1. AlSiCN [P3m1]: DFT-r2SCAN (remark: signs depend on the cell's orientation) r33 (electronic contribution) -0.16 pm/V
2. Al2 Ga1 N3 [Cc]: DFT-r2SCAN (remark: signs depend on the cell's orientation) r62 (electronic contribution) 0.26 pm/V, r21 (electronic contribution) 0.26 pm/V, r13 (electronic contribution) -0.18 pm/V
3. ordered Ga₀.₅Al₀.₅N [Pmc2₁]: DFT-r2SCAN (remark: signs depend on the cell's orientation) r33 (electronic contribution) -0.02 pm/V, r13 (electronic contribution) 0.16 pm/V
4. In4Se3S [P63mc]: r2SCAN and r2SCAN+rVV10 (remark: signs depend on the cell's orientation) r33 (electronic contribution) 0.00 pm/V
5. Be3 Se4 Zn1 [P4̄3m]: DFT-r2SCAN (remark: signs depend on the cell's orientation) r41 (electronic contribution) -0.76 pm/V
6. Al5 P3 S3 [Pmm2]: DFT-r2SCAN (remark: signs depend on the cell's orientation) r13 (electronic contribution) -1.21 pm/V
7. N8 Si6 Sr1 [Imm2]: DFT-r2SCAN (remark: signs depend on the cell's orientation) r13 (electronic contribution) -0.13 pm/V
8. 4H-aluminium nitride: DFT-r2SCAN (remark: signs depend on the cell's orientation) r33 (electronic contribution) -0.40 pm/V, r13 (electronic contribution) -0.04 pm/V, r51 (electronic contribution) -0.04 pm/V
9. Na2 Ni1 O2 [Cmc2₁]: r2SCAN and r2SCAN+U (remark: signs depend on the cell's orientation) r33 (electronic contribution) -0.54 pm/V, r42 (electronic contribution) 0.03 pm/V, r23 (electronic contribution) 0.03 pm/V
10. LiSi2N3 [Cmc21]: DFT-r2SCAN (remark: signs depend on the cell's orientation) r33 (electronic contribution) 0.10 pm/V, r42 (electronic contribution) -0.16 pm/V